Simulation summary

r2SCAN gives lanthanum oxyselenide (La2O2Se) in P-3m1 a density of 6.20 g/cm3, a signed distance to the hull of all other phases (positive above) of -116 meV per atom and a cohesive energy Ec of 6.61 eV atom⁻¹.

r²SCAN+rVV10 gives Y3NTe3 in Pnma a density of 5.75 g/cm3, a signed distance to the hull of all other phases (positive above) of 39 meV per atom and a cohesive energy Ec of 5.37 eV atom⁻¹.

PBE0 gives Ca16PbSi7O32 in Pm a density of 3.28 g/cm3 and a signed distance to the hull of all other phases (positive above) of 19 meV per atom.

r2SCAN gives Pd3Hg7 in Im-3m a density of 13.05 g/cm3, a signed distance to the hull of all other phases (positive above) of 82 meV per atom, a cohesive energy Ec of 1.64 eV atom⁻¹ and a total density of states (TDOS) at EF of 0.40 per eV per atom.

r2SCAN gives silver tetrachloropalladate (Ag2PdCl4) in P4/ncc a density of 4.68 g/cm3, a signed distance to the hull of all other phases (positive above) of 10 meV per atom and a cohesive energy Ec of 2.79 eV atom⁻¹.

r²SCANh gives Lu11AgTa4O28 in P1 (no spin) a density of 9.58 g/cm3.

r2SCAN predicts that ZrPt8Si4 in I4/mmm has a density of 14.83 g/cm3, a cohesive energy Ec of 5.98 eV atom⁻¹ and a total density of states (TDOS) at EF of 0.387 per eV per atom.

r2SCAN gives La4MgSb5 in I4/m a density of 5.78 g/cm3, a signed distance to the hull of all other phases (positive above) of 135 meV per atom, a cohesive energy Ec of 4.19 eV atom⁻¹ and a total density of states (TDOS) at EF of 0.66 per eV per atom.

r2SCAN gives CaCdBe(SO4)F4 in I-4m2 a density of 3.83 g/cm3, a signed distance to the hull of all other phases (positive above) of 22 meV per atom and a cohesive energy Ec of 4.74 eV atom⁻¹.

r2SCAN predicts that CoIr2Pd in R3m has a density of 16.68 g/cm3, a signed distance to the hull of all other phases (positive above) of 91 meV per atom, a cohesive energy Ec of 5.69 eV atom⁻¹ and a total density of states (TDOS) at EF of 1.06 per eV per atom.

r²SCAN+rVV10 gives Mg5Cd3Hf4O16 in C2 a density of 6.82 g/cm3, a signed distance to the hull of all other phases (positive above) of 49 meV per atom and a cohesive energy Ec of 6.02 eV atom⁻¹.

r2SCAN gives Na2Ti2Ge2O in I4/mmm a density of 3.91 g/cm3, a signed distance to the hull of all other phases (positive above) of 89 meV per atom, a cohesive energy Ec of 4.19 eV atom⁻¹ and a total density of states (TDOS) at EF of 0.49 per eV per atom.

r2SCAN gives tantalum pentoxide (Ta2O5) in Pnma a density of 5.87 g/cm3, a signed distance to the hull of all other phases (positive above) of 68 meV per atom and a cohesive energy Ec of 7.32 eV atom⁻¹. Experimentally, Ta2O5 (orthorhombic) has a density of 8.27 g/cm³. Experimentally, Ta2O5 (rhombic) has a cohesive energy of 7.1745 eV per atom (0 K).

r²SCAN+rVV10 predicts that ScZr5ZnSb in Immm has a density of 6.80 g/cm3, a signed distance to the hull of all other phases (positive above) of 82 meV per atom, a cohesive energy Ec of 5.16 eV atom⁻¹ and a total density of states (TDOS) at EF of 0.71 per eV per atom.

r2SCAN gives MnSn in Pnma a density of 7.23 g/cm3, a signed distance to the hull of all other phases (positive above) of 76 meV per atom, a cohesive energy Ec of 3.22 eV atom⁻¹ and a total density of states (TDOS) at EF of 0.41 per eV per atom.

r2SCAN gives EuP5O14 in P21/c a density of 3.46 g/cm3, a signed distance to the hull of all other phases (positive above) of -27 meV per atom and a cohesive energy Ec of 5.39 eV atom⁻¹.